Computed values

When Be on Si's site in diamond cubic Si (Fd-3m) (in its lowest form at each charge) is calculated with DFT-HSE06 (remark: the spin is unsure), the CTL (0/-1) referenced to the valence band edge, cell volume changed hydrostatically by -1.5% is 0.085 eV, the CTL (0/-1) referenced to the valence band edge, cell volume changed hydrostatically by +1.5% is 0.098 eV, the (0/-1) transition level above the valence band maximum under -2% biaxial (001) in-plane strain, for the lowest-energy orientation is 0.060 eV and the thermodynamic transition level (0/-1) relative to the valence band maximum, uniaxial stress along [110] giving +1% strain, energetically preferred orientation is 0.077 eV.
When W on S's site in free-standing monolayer WS2 (2H) under 2% biaxial compression is calculated with rev-vdW-DF2, the stable charge state at midgap Fermi level is 0.00 e.
We ran ωB97M-V//ωB97X-D3(BJ) on the breakup of the free negative ion ScOCl⁻ into ScCl⁻ and O fragments (remark: not checked against measurements) and found that its dissociation energy (T = 0 K) is 7.05 eV.
We ran TASK on H_i point defect near the interface of a-Al2O3 on a-In3GaZn2O8 (0.2 Å from interface 2 in a-Al2O3, bonded to 1 O for q = +1 and to 1 Ga for q = -1) (remark: one site in one model; one charge is only metastable; the H stays a proton, with its electrons on the stack's own atoms; the same calculation in HSE06 missed its lab check) and found that its ε(+1/0) − E_VBM, a-In3GaZn2O8 is 3.81 eV.
We ran HISS on substitutional Mo on the Zr site (Mo_Zr) in m-ZrO2 (spin state with total moment 0 μB for defect charge +2 and 1 μB for defect charge +1) (remark: the host also self-traps holes; such barriers missed their lab check, and real ones can be far lower) and found that its classical thermal barrier for hole capture from the 1D configuration-coordinate model, starting charge state +1 is 0.52 eV and its Eb (Marcus), hole capture, q = +1 is 0.38 eV.
When a 4-atom Ag cluster on a single sheet of h-BN (most stable configuration found, no reaction with the surface) is calculated with HSE06+D3(BJ)//r2SCAN+rVV10 (remark: the same calculation in r2SCAN+rVV10 missed its lab check), the island binding energy per atom with respect to well-separated adatoms (> 0 if bound) is 1.08 eV, the binding energy per atom relative to free atoms (positive = bound) is 1.31 eV and the fragmentation energy, N → 2 + 2 atoms, both fragments adsorbed is 1.09 eV.
We ran ωB97M-V/SMD//B3LYP-D4 on Ge–O bond cleavage in Ge(OH)3-OGeH3 (a cluster model of GeO2) by H3PO4 in aqueous solution (associative pathway, 3 additional explicit waters, etchant concentration 1 mol/L) (remark: this method missed its lab check) and found that its Gibbs free energy of activation ΔG‡ at 25 °C for the greatest climb from the reactants or any previously reached minimum is 34.2 kJ/mol, its log10 k (Eyring, per bond, k in s⁻¹, 25 °C, 1 M etchant) is 6.8 and its log10 k_Eyring (second order, per bond, k in L mol⁻¹ s⁻¹, dilute limit, 25 °C) is 6.8.
When a Ga atom (bonded to 4 O; 3.97 Å from the defect) at an O vacancy (charge 0; the missing O was bonded to 2 In and 1 Ga; nearest metals In at 1.9 Å, In at 1.9 Å, Ga at 3.0 Å, In at 3.1 Å and Ga at 3.5 Å) in amorphous InGaZnO4 (a-InGaZnO4) is calculated with HSE06 on r2SCAN geometries (remark: such values missed their lab check; a learned potential made the glass; the sign means little, as η is near 1), the C_Q(⁷¹Ga) is -15.3 MHz.
We ran transition-state theory on rev-vdW-DF2//r2SCAN+rVV10 on MoOCl4 adsorbed on a full inhibitor layer of acetylacetone (enol) (bound by Hacac → C5H7O2* + ½ H2; 3.3 per nm²), less one molecule per cell, on bare Mo(110) (1.54 nm² cell, gas at 10 Pa) (remark: not checked against measurements; with estimated vibrations) and found that its log10 of the equilibrium site occupancy (fraction of sites) by the intact molecule at 400 °C, neglecting reactions is 0.0.
We ran r2SCAN+rVV10 on a 2-atom Cu cluster on bare C54-TiSi2(001) (lowest-energy configuration found, surface reaction allowed) (remark: this method missed its lab check; may include a change of the surface itself; it reacts with the surface, and a lower structure may well be missing; the thin slab distorts; the surface is metastable, as it has a lower form) and found that its island binding energy per atom with respect to well-separated adatoms (> 0 if bound) is -0.21 eV.
We ran ωB97M-V//r2SCAN+rVV10 on AlCl3 adsorbed on amorphous SiO2 with 2.1 OSiMe3 and 2.1 OH per nm² (coverage 0.69 per nm², intact) (remark: not checked against measurements; distant slab atoms move, so it may depend on the cell's size; one small patch, and a learned potential made the glass; the surface is metastable, as it has a lower form) and found that its ΔE_ads relative to ½ Al2Cl6(g) is -1.12 eV.
When an isolated pair of neutral Ag and Sn atoms (lowest electronic state found) is calculated with scalar-relativistic r2SCAN, the E(HOMO) at a distance of 1.4 Å is -5.08 eV, the E(HOMO) at a distance of 1.5 Å is -4.89 eV, the E(HOMO) at a distance of 1.6 Å is -4.75 eV, the E(HOMO) at a distance of 1.8 Å is -4.42 eV, the E(HOMO) at a distance of 2 Å is -4.31 eV and the E(HOMO) at a distance of 2.2 Å is -4.26 eV.
We ran HSE06 on r2SCAN+rVV10 geometries on an unsupported (101) nanosheet comprising 8 cationic layers of orthorhombic Pca21-Hf0.5Zr0.5O2 (polar axis c, Hf and Zr in alternate planes, in-plane lattice relaxed, with areas as cut, with 1 × (OH⁻ added on the positive face and H⁺ added on the negative face) per 37 Å² cell) (remark: this method missed its lab check; sensitive to the arrangement of H; the k-mesh can miss a band edge) and found that its ionisation potential from the bulk valence band maximum at the positively polarised face is 6.91 eV and its E_vac − E_VBM(bulk) at the negative polar surface is 6.90 eV.
When a surface W atom (bonded to H and 10 W, and to Cl of the adsorbate; level with the adsorbate-free surface's top heavy atom) beside reacted HCl (split into Cl (on W) and H (on W)) on adsorbate-free W (110) facet (surface concentration Γ = 0.88 nm⁻²) is calculated with r2SCAN ΔSCF on r2SCAN+rVV10 geometries (remark: its lab check passed, but had no case like this; other products may be lower), the W 4f7/2 core-electron binding energy (CEBE) from EF on a scale anchored to one measured line is 31.33 eV, the W 4f7/2 chemical shift referenced to the substrate's own W 4f7/2 line is -0.06 eV, the initial-state term of ΔEB(W 4f7/2) relative to the substrate line is 0.16 eV and the W 4f7/2 core-level shift from the substrate line (final-state part only) is -0.22 eV.
We ran DLPNO-CCSD(T)/CBS//B3LYP-D4 plus ωB97M-V/SMD solvation on the Si-N bond-breaking reaction in wet etching of silicon nitride by aqueous HF plus H3O⁺ (cluster model Si(NHSiH3)2(NH2)-NH2) (3 further explicit waters, etchant at 1 mol/L, its parts already together, a second alternative to the lowest path found, associative path) (remark: this method missed its lab check; rough, as a constrained structure stands in for a saddle; ωB97M-V's Si-N barriers are far below those from measured etch rates) and found that its Gibbs free energy of activation ΔG‡ at 25 °C for the greatest climb from the reactants or any previously reached minimum is 38.2 kJ/mol.
We ran r2SCAN+rVV10 on WCl5 adsorbed on bare Ir(111) (coverage 0.98 per nm², intact) and found that its net charge of the adsorbed species by Bader partitioning is -0.38 e, its adsorption-induced work function change is 0.14 eV and its magnitude of the net Hirshfeld spin moment on the adsorbate is 0.71 μ_B.
We ran DFT-HSE06 on an O atom (bonded to 2 Si at 1.61 to 1.68 Å with an angle of 131°; 3.1 Å from the defect's centre; 1.5 Å into the amorphous SiO2 from the interface) at a Si dangling bond (backed by three Si, a centre of the Pb family) (charge -1; 0.7 Å into the Si from the interface) in a stack of model 3 of the SiO2/Si(001) interface (remark: one small model of the interface) and found that its oxygen partial atomic charge (IAO scheme, ground state) is -0.92 e.
We ran r2SCAN+rVV10 on zinc blende GaN with Y on 25% of the cation sites (stress-free, one quasi-random Ga36Y12N48 cell) and found that its effective coordination number of Ga is 4.0, its mean Ga bond length is 1.968 Å, its effective coordination number of Y is 4.0, its mean Y bond length is 2.215 Å, its effective coordination number of N is 3.7 and its mean N bond length is 2.000 Å.
We ran r2SCAN-D4//ωB97X-D3(BJ) on homolytic cleavage of the Be–F bond in gaseous BeF (remark: not checked against measurements) and found that its bond dissociation energy (BDE) at 0 K is 6.11 eV.
When CCHCHCCHC adsorbed on Rh(111) precovered with 6.0 O per nm² (1.01 nm² cell) is calculated with rev-vdW-DF2, the smallest bond length between C of the adsorbate and Rh of the surface is 1.94 Å, the r_max(C–C), adsorbate-internal bonds is 1.43 Å and the longest C-H bond length in the adsorbate is 1.10 Å.
When N_Se in free-standing monolayer 1T-SnSe2 is calculated with r2SCAN+rVV10 (remark: such values missed their lab check), the E(2+/+) - E_VBM is -0.65 eV, the E_CBM - E(2+/+) is 1.76 eV, the ε(+2/+1) vs. vacuum is -6.99 eV, the E(+/0) - E_VBM is 0.38 eV, the E_CBM - E(+/0) is 0.72 eV and the ε(+1/0) vs. vacuum is -5.96 eV.
When the gas-phase dissociative ionization e⁻ + MoCpCl(CO)3 → MoCp(CO)3⁺ + Cl + 2 e⁻ is calculated with r2SCAN-D4//ωB97X-D3(BJ) (remark: not checked against measurements), the 0 K thermochemical limit for the reaction is 10.56 eV.
We ran scalar-relativistic PBE0 on an isolated pair of neutral H and Lu atoms (lowest electronic state found, head-on collision, by centre-of-mass energy) (remark: not checked against measurements) and found that its distance of closest approach at 1 eV is 1.254 Å, its distance of closest approach at 3 eV is 1.164 Å, its distance of closest approach at 10 eV is 0.979 Å, its distance of closest approach at 30 eV is 0.761 Å, its distance of closest approach at 100 eV is 0.537 Å and its distance of closest approach at 300 eV is 0.3633 Å.
When a Ga atom (bonded to 4 O; 3.03 Å from the defect) at an O vacancy (charge +2; the missing O was bonded to 2 Ga and 2 Zn; nearest metals Zn at 2.4 Å, Ga at 2.4 Å, Zn at 2.5 Å, Ga at 3.0 Å and Zn at 3.1 Å) in amorphous In-Ga-Zn oxide (In:Ga:Zn = 1:3:6) is calculated with DFT-r2SCAN (remark: not checked against measurements; a learned potential made the glass; without the cell's charged background, about 0.2 eV higher per unit of positive charge; with the core hole its sign may differ), the Ga 1s BE shift (initial state only) vs. mean Ga BE of the defect-free film is -0.03 eV and the initial-state ΔBE(Ga 1s) vs. the same atom without the defect is 0.25 eV.